Relaxed structures from a DFT study of interstitial Pt in SiC (P63mc); 4H polytype, neutral

They can include metastable forms, forms that only their symmetry keeps from distorting, and reference structures, such as a clean host or a free molecule. Many lattices were held, and may come from another functional.

A supercell with the defect (36 C, 1 Pt and 36 Si atoms), relaxed in r2SCAN:
73
Lattice="9.228 0 0 4.614 7.9917 0 0 0 10.0714" pbc="T T T"
Si 6.156 0.001 0.015
Si 3.081 5.323 0.007
Si 9.23 5.325 0.006
C 9.18 0.009 1.83
C 6.149 5.274 1.829
C 6.139 -0.001 1.892
C 4.636 2.673 1.856
C 7.669 2.674 1.859
C 10.765 2.67 1.869
C 3.08 5.321 1.895
C 9.226 5.324 1.89
C 7.672 7.967 1.875
Si 6.054 7.018 2.444
Si 3.115 1.798 2.469
Si 6.15 1.78 2.515
Si 9.189 1.793 2.474
Si 4.623 4.427 2.529
Si 7.682 4.437 2.509
Si 10.764 4.435 2.506
Si 9.213 7.101 2.504
Si 12.288 7.1 2.506
C 5.7 6.783 4.244
Pt 1.729 0.667 4.3
C 6.161 1.783 4.415
C 9.1 1.837 4.365
C 3.245 1.956 4.386
C 4.622 4.4 4.425
C 7.686 4.445 4.408
C 10.758 4.463 4.397
C 9.316 7.048 4.398
C 12.186 7.063 4.394
Si 6.164 0.012 5.037
Si 7.666 2.683 5.038
Si 3.083 5.3 5.024
Si 6.137 5.277 5.044
Si 9.223 5.309 5.037
Si 4.682 2.7 5.08
Si 10.715 2.789 5.098
Si 13.629 7.871 5.09
Si 3.531 0.087 5.243
C 6.158 0.004 6.929
C 7.694 2.669 6.923
C 3.08 5.322 6.916
C 6.166 5.333 6.93
C 9.238 5.323 6.923
C 13.817 7.974 6.945
C 3.149 0 7.028
C 4.638 2.673 6.956
C 10.767 2.678 6.95
Si 1.542 0.881 7.531
Si 4.663 0.913 7.627
Si 7.685 0.898 7.564
Si 3.091 3.557 7.566
Si 6.169 3.562 7.564
Si 9.223 3.555 7.57
Si 4.616 6.2 7.561
Si 7.708 6.198 7.572
Si 10.776 6.213 7.558
C 1.536 0.883 9.428
C 7.678 0.896 9.439
C 6.159 3.548 9.426
C 3.082 3.551 9.449
C 4.614 6.207 9.442
C 7.694 6.204 9.45
C 4.628 0.895 9.485
C 9.226 3.552 9.451
C 10.77 6.215 9.453
Si 9.212 0.002 10.042
Si 6.154 5.307 10.047
Si 1.54 2.661 10.06
Si 4.63 2.675 10.067
Si 7.682 2.669 10.061
Si 7.689 7.983 10.066

A supercell with the defect (128 C, 1 Pt and 128 Si atoms), relaxed in r2SCAN:
257
Lattice="12.304 0 0 6.152 10.6556 0 0 0 20.1428" pbc="T T T"
Si 13.837 7.989 -0.001
C 12.251 0.012 1.835
C 4.639 2.674 1.849
C 7.682 7.934 1.825
C 6.145 0.003 1.883
C 9.207 0.003 1.875
C 7.687 2.667 1.876
C 10.736 2.677 1.854
C 13.84 2.673 1.874
C 3.077 5.322 1.887
C 6.149 5.318 1.875
C 9.222 5.326 1.879
C 12.296 5.325 1.884
C 4.61 7.984 1.888
C 10.762 7.987 1.887
C 13.837 7.988 1.889
C 9.214 10.629 1.88
Si 7.589 9.683 2.448
Si 3.116 1.799 2.472
Si 6.158 1.782 2.511
Si 9.218 1.779 2.509
Si 12.263 1.798 2.477
Si 4.623 4.436 2.516
Si 7.687 4.44 2.512
Si 10.754 4.44 2.511
Si 13.838 4.442 2.504
Si 6.149 7.086 2.519
Si 9.22 7.1 2.507
Si 12.299 7.099 2.515
Si 15.377 7.098 2.516
Si 10.762 9.765 2.503
Si 13.833 9.768 2.511
Si 16.891 9.765 2.504
C 7.224 9.437 4.247
Pt 1.738 0.657 4.334
C 6.191 1.788 4.416
C 9.207 1.78 4.411
C 12.177 1.857 4.368
C 3.26 1.969 4.389
C 7.697 4.445 4.412
C 10.75 4.45 4.412
C 4.64 4.457 4.417
C 13.837 4.489 4.4
C 6.125 7.034 4.417
C 9.232 7.104 4.409
C 12.306 7.093 4.411
C 15.367 7.087 4.41
C 10.906 9.712 4.404
C 16.758 9.73 4.397
C 13.842 9.755 4.406
Si 6.229 0.008 5.04
Si 9.171 0.008 5.04
Si 7.704 2.678 5.039
Si 10.717 2.682 5.044
Si 3.091 5.327 5.035
Si 6.155 5.314 5.043
Si 9.227 5.335 5.035
Si 12.288 5.336 5.033
Si 7.655 7.914 5.044
Si 4.596 7.958 5.025
Si 10.778 7.961 5.042
Si 13.84 7.982 5.034
Si 4.705 2.727 5.08
Si 13.784 2.801 5.097
Si 18.221 10.525 5.088
Si 3.569 0.095 5.243
C 6.174 0.008 6.937
C 9.223 0.004 6.931
C 7.699 2.672 6.935
C 10.761 2.668 6.935
C 3.082 5.326 6.926
C 6.163 5.33 6.937
C 9.232 5.332 6.929
C 12.305 5.327 6.925
C 4.615 7.985 6.921
C 7.7 7.992 6.936
C 10.778 7.987 6.929
C 13.846 7.99 6.924
C 18.426 10.637 6.948
C 3.16 0.002 7.032
C 4.645 2.681 6.965
C 13.842 2.685 6.954
Si 1.543 0.882 7.529
Si 4.673 0.916 7.633
Si 7.704 0.898 7.573
Si 10.754 0.893 7.574
Si 3.092 3.56 7.573
Si 6.173 3.567 7.586
Si 9.23 3.559 7.568
Si 12.293 3.558 7.574
Si 4.62 6.213 7.559
Si 7.697 6.218 7.568
Si 10.77 6.212 7.562
Si 13.845 6.213 7.555
Si 6.151 8.863 7.568
Si 9.245 8.861 7.577
Si 12.314 8.88 7.562
Si 15.383 8.878 7.555
C 1.541 0.883 9.434
C 13.844 6.213 9.45
C 15.383 8.879 9.45
C 4.637 0.899 9.498
C 7.696 0.891 9.463
C 10.764 0.89 9.461
C 3.083 3.55 9.462
C 6.163 3.557 9.472
C 9.23 3.554 9.459
C 12.302 3.552 9.46
C 4.616 6.213 9.453
C 7.694 6.215 9.46
C 10.77 6.215 9.454
C 6.154 8.872 9.458
C 9.232 8.873 9.463
C 12.307 8.882 9.455
Si 3.082 0.001 10.076
Si 6.168 0 10.096
Si 1.541 2.66 10.072
Si 4.625 2.675 10.098
Si 7.698 2.667 10.088
Si 10.766 2.665 10.084
Si 3.079 5.329 10.078
Si 6.157 5.333 10.084
Si 9.232 5.329 10.081
Si 12.307 5.328 10.079
Si 4.616 7.99 10.077
Si 7.693 7.989 10.083
Si 10.772 7.99 10.081
Si 13.847 7.991 10.075
Si 6.156 10.654 10.071
Si 15.384 10.654 10.081
C 0.004 0 11.958
C 3.079 0.001 11.962
C 1.541 2.662 11.959
C 4.618 2.669 11.976
C 7.694 2.664 11.97
C 10.768 2.664 11.966
C 3.078 5.329 11.963
C 6.154 5.331 11.967
C 9.232 5.329 11.965
C 12.308 5.329 11.963
C 4.615 7.991 11.962
C 7.693 7.992 11.966
C 10.771 7.992 11.965
C 13.845 7.991 11.961
C 12.312 10.654 11.974
C 15.383 10.654 11.965
Si 3.079 1.777 12.594
Si 6.157 1.777 12.599
Si 9.232 1.776 12.596
Si 12.308 1.776 12.591
Si 4.617 4.445 12.599
Si 7.694 4.442 12.595
Si 10.77 4.441 12.593
Si 13.845 4.44 12.591
Si 6.155 7.107 12.595
Si 9.232 7.106 12.594
Si 12.309 7.104 12.594
Si 15.383 7.105 12.594
Si 7.693 9.769 12.592
Si 10.77 9.768 12.595
Si 13.848 9.765 12.598
Si 16.923 9.768 12.592
C 3.078 1.777 14.484
C 6.155 1.777 14.487
C 9.231 1.776 14.484
C 12.307 1.777 14.481
C 4.615 4.443 14.486
C 7.693 4.442 14.484
C 10.77 4.442 14.482
C 13.845 4.44 14.483
C 6.154 7.106 14.483
C 9.231 7.106 14.483
C 12.308 7.105 14.485
C 15.381 7.105 14.484
C 7.692 9.77 14.482
C 10.768 9.769 14.484
C 13.845 9.766 14.487
C 16.921 9.769 14.482
Si 0.001 0.001 15.105
Si 3.076 0 15.106
Si 6.153 -0.001 15.108
Si 1.539 2.664 15.106
Si 4.614 2.664 15.106
Si 7.692 2.664 15.105
Si 10.768 2.665 15.103
Si 3.076 5.329 15.108
Si 6.152 5.329 15.104
Si 9.231 5.329 15.103
Si 12.306 5.328 15.107
Si 4.614 7.992 15.106
Si 7.691 7.993 15.104
Si 10.768 7.992 15.107
Si 13.843 7.991 15.11
Si 15.381 10.654 15.106
C 12.301 0 16.989
C 1.536 2.663 16.99
C 4.612 2.662 16.99
C 7.689 2.662 16.986
C 10.764 2.665 16.985
C 6.148 5.327 16.985
C 9.229 5.327 16.984
C 12.303 5.327 16.992
C 15.377 5.327 16.993
C 7.688 7.989 16.987
C 10.766 7.99 16.991
C 13.84 7.99 16.996
C 16.914 7.99 16.99
C 9.225 10.654 16.99
C 12.301 10.653 16.992
C 15.375 10.653 16.989
Si 1.534 0.886 17.621
Si 4.61 0.885 17.62
Si 7.685 0.887 17.619
Si 10.758 0.888 17.612
Si 3.073 3.55 17.62
Si 6.151 3.551 17.613
Si 9.224 3.552 17.614
Si 12.301 3.55 17.619
Si 4.611 6.214 17.622
Si 7.687 6.208 17.61
Si 10.763 6.214 17.621
Si 13.839 6.213 17.626
Si 6.147 8.876 17.616
Si 9.226 8.876 17.617
Si 12.301 8.878 17.625
Si 15.377 8.877 17.624
C 1.529 0.883 19.512
C 4.606 0.883 19.51
C 7.68 0.887 19.51
C 10.746 0.891 19.494
C 3.073 3.549 19.51
C 6.152 3.55 19.498
C 12.296 3.549 19.51
C 9.217 3.553 19.501
C 4.609 6.211 19.514
C 7.683 6.199 19.492
C 10.76 6.212 19.514
C 13.837 6.211 19.52
C 6.144 8.874 19.504
C 9.221 8.869 19.505
C 12.298 8.877 19.519
C 15.374 8.876 19.518
Si 6.145 0.001 20.137
Si 9.217 0.002 20.132
Si 12.279 0.003 20.114
Si 4.621 2.665 20.118
Si 7.685 2.665 20.131
Si 10.75 2.666 20.12
Si 13.838 2.663 20.132
Si 3.075 5.323 20.14
Si 6.149 5.321 20.131
Si 9.22 5.324 20.132
Si 12.297 5.324 20.138
Si 4.611 7.987 20.14
Si 7.684 7.968 20.107
Si 10.759 7.988 20.138
Si 9.221 10.644 20.134

A supercell with the defect (36 C, 1 Pt and 36 Si atoms), relaxed in HSE06 with r2SCAN's correction to the forces for the k-mesh:
73
Lattice="9.2062 0 0 4.6031 7.9728 0 0 0 10.0483" pbc="T T T"
Si 3.071 5.308 0.01
Si 9.205 5.31 0.009
Si 10.742 7.971 0.018
C 9.159 0.008 1.828
C 6.136 5.258 1.826
C 4.627 2.667 1.855
C 7.652 2.666 1.858
C 10.742 2.662 1.869
C 3.074 5.307 1.893
C 9.205 5.311 1.889
C 7.65 7.948 1.876
C 10.728 7.971 1.891
Si 6.041 7 2.439
Si 3.114 1.796 2.468
Si 6.139 1.776 2.512
Si 9.172 1.789 2.473
Si 4.615 4.419 2.528
Si 7.668 4.427 2.507
Si 10.742 4.426 2.502
Si 9.192 7.087 2.501
Si 12.263 7.084 2.504
C 5.691 6.774 4.237
Pt 1.714 0.67 4.289
C 6.152 1.784 4.407
C 9.088 1.835 4.362
C 3.242 1.949 4.384
C 4.618 4.394 4.418
C 7.675 4.438 4.4
C 10.739 4.46 4.388
C 9.296 7.039 4.39
C 12.159 7.05 4.385
Si 6.15 0.015 5.028
Si 7.651 2.678 5.03
Si 3.08 5.291 5.015
Si 6.126 5.267 5.035
Si 9.204 5.3 5.027
Si 4.674 2.696 5.071
Si 10.695 2.788 5.089
Si 13.594 7.852 5.081
Si 3.517 0.091 5.229
C 6.142 0.003 6.915
C 4.627 2.665 6.944
C 7.677 2.662 6.911
C 10.743 2.672 6.937
C 3.074 5.309 6.902
C 6.153 5.32 6.917
C 9.217 5.31 6.909
C 13.784 7.955 6.931
C 3.142 0.001 7.013
Si 1.536 0.877 7.514
Si 7.664 0.893 7.55
Si 6.153 3.551 7.548
Si 4.604 6.182 7.546
Si 10.748 6.196 7.543
Si 4.65 0.908 7.614
Si 3.082 3.546 7.552
Si 9.2 3.544 7.556
Si 7.688 6.182 7.558
C 1.526 0.875 9.407
C 7.653 0.888 9.419
C 3.069 3.537 9.43
C 6.138 3.533 9.406
C 9.199 3.538 9.432
C 4.597 6.186 9.423
C 7.67 6.184 9.431
C 10.738 6.195 9.433
C 4.61 0.887 9.468
Si 9.187 0 10.02
Si 1.533 2.652 10.04
Si 4.616 2.666 10.047
Si 7.661 2.659 10.041
Si 6.137 5.292 10.025
Si 7.666 7.962 10.046

A supercell with the defect (36 C, 1 Pt and 36 Si atoms), relaxed in PBEsol with r2SCAN's correction to the forces for the k-mesh:
73
Lattice="9.2371 0 0 4.6185 7.9995 0 0 0 10.0796" pbc="T T T"
Si 3.081 5.325 0.01
Si 9.235 5.327 0.009
Si 10.777 7.997 0.019
C 9.19 0.008 1.832
C 6.157 5.276 1.833
C 4.642 2.676 1.862
C 7.678 2.674 1.865
C 10.776 2.672 1.872
C 3.085 5.324 1.9
C 9.235 5.328 1.894
C 7.677 7.976 1.88
C 10.764 7.996 1.897
Si 6.065 7.027 2.442
Si 3.119 1.803 2.472
Si 6.159 1.781 2.52
Si 9.205 1.793 2.48
Si 4.632 4.435 2.537
Si 7.694 4.441 2.514
Si 10.778 4.441 2.509
Si 9.223 7.11 2.507
Si 12.306 7.108 2.511
Pt 1.724 0.673 4.295
C 5.715 6.802 4.253
C 6.172 1.788 4.42
C 9.12 1.839 4.377
C 3.242 1.968 4.395
C 4.637 4.411 4.432
C 7.702 4.452 4.413
C 10.777 4.477 4.4
C 9.329 7.057 4.399
C 12.203 7.074 4.397
Si 6.168 0.014 5.043
Si 7.675 2.687 5.046
Si 3.094 5.309 5.03
Si 9.235 5.316 5.043
Si 4.689 2.703 5.089
Si 10.729 2.801 5.107
Si 6.152 5.285 5.054
Si 13.637 7.888 5.102
Si 3.54 0.093 5.254
C 6.161 0.002 6.936
C 7.701 2.671 6.931
C 3.084 5.326 6.923
C 6.173 5.337 6.94
C 9.248 5.327 6.93
C 4.641 2.674 6.966
C 10.779 2.68 6.961
C 7.766 7.998 7.042
C 13.831 7.982 6.956
Si 1.54 0.879 7.538
Si 4.664 0.91 7.637
Si 7.688 0.897 7.573
Si 3.093 3.557 7.575
Si 6.173 3.562 7.572
Si 9.229 3.555 7.579
Si 4.619 6.202 7.569
Si 7.712 6.2 7.582
Si 10.784 6.216 7.566
C 1.53 0.878 9.437
C 7.677 0.89 9.449
C 6.158 3.544 9.436
C 4.625 0.889 9.498
C 3.079 3.548 9.46
C 9.228 3.55 9.461
C 4.612 6.206 9.453
C 7.695 6.203 9.461
C 10.774 6.215 9.463
Si 9.217 0 10.05
Si 1.537 2.661 10.07
Si 4.631 2.675 10.078
Si 7.686 2.667 10.073
Si 6.157 5.309 10.057
Si 7.691 7.989 10.075
